With PBE, we obtain for Ag3 Sn1 (Pm3̄m) an electronic DOS in a window of about ±0.2 eV centered on the Fermi energy of 0.312 states/eV per atom and a mean magnitude of the group velocity on the Fermi surface of 11.37 10⁵ m/s.
With PBE, we obtain for Fe1 Mn1 Ni1 Pt1 (Pmmm) a heat of formation of -0.14 eV per atom.
With PBEsol, we obtain for C1 Ge1 Pb2 (Pm) a heat of formation of 0.60 eV per atom.
Calculations on N6 Nb1 Ta5 (P6̄) (uniaxial strain ε = -2.4% along [112̄0]) with PBEsol yield a computed bandgap energy of 0.00 eV.
Calculations on NiMo2 (I4/mmm) with r2SCAN yield an electronic DOS in a window of about ±0.2 eV centered on the Fermi energy of 1.382 states/eV per atom and a mean magnitude of the group velocity on the Fermi surface of 2.025 10⁵ m/s.
Calculations on WMoCo3Ru3 (P-6m2) with LDA yield an electronic DOS in a window of about ±0.2 eV centered on the Fermi energy of 0.843 states/eV per atom.
Calculations on Hf2 N2 S1 (P6₃/mmc) (biaxially strained by -4.5% in the (0001) plane) with revPBE yield a computed smallest direct gap of 2.436 eV.
Calculations on BiGaO3 (R-3c) with PBE (remark: without LO-TO splitting) yield a top zone-centre optical mode of 643 1/cm.